Calculated properties

1. α-cristobalite SiO₂(101) slab with 4.9 single Si–OH groups per square nanometer of surface, reaction O-Zr(C5H5)(NMe2)2* + H → O-Zr(C5H5)(NMe2)(NMeCH2)* + H2 (hydrogen abstraction by a radical; following O-H* + ZrCp(NMe2)3 → O-Zr(C5H5)(NMe2)2* + HNMe2; the grafted Zr is bonded to one O of the surface), calculated in a cell of 1.63 square nanometers: RPBE//r2SCAN+rVV10 (remark: not checked against measurements; no other adsorption site was searched) adsorption energy E_ads of the reactant (negative = exothermic) 0.04 eV
2. slab of Si(111) whose top-layer atoms are each capped with one H, etch step (*Si)3Si(NH2) + HCl(g) → (*Si)2SiCl(NH2) + *SiH (HCl breaking the Si-Si back bond), computational cell spanning 1.15 nm² in the surface plane: HSE06-D3(BJ)//r2SCAN+rVV10 with a CCSD(T) cluster correction (remark: not checked against measurements) adsorption energy E_ads before reaction (negative = exothermic) -0.24 eV, reaction energy ΔE_r (product relative to isolated reactants) 0.09 eV